1. H interstitial in 3:1:2 (In:Si:Zn) amorphous In-Si-Zn oxide, model 3 (145 atoms/cell): r2SCAN (remark: a learned potential made the glass; not checked against measurements) all-O-site mean energy relative to the global minimum found, q = +1 0.87 eV, σ(E) across all O sites at charge +1 0.42 eV